Simulation summary

Calculations on MoTa<sub>2</sub>VO<sub>8</sub> [Cm] ((001) biaxial strain, ε<sub>∥</sub> = +1%, ε<sub>⊥</sub> = 0) with revPBE yield a N(E) within ~0.4 eV of E<sub>F</sub> of 0.300 states/eV per atom, a DOS spin polarization near E<sub>F</sub> of -4.05 % and a largest single-site spin moment (m<sub>max</sub>) of 2.043 μB. With GGA-PBE, we obtain for NaYPd<sub>10</sub> [P6/mmm] (under uniaxial strain of +1.6% in the [0001] direction) a N(E) within ~0.4 eV of E<sub>F</sub> of 0.819 states/eV per atom.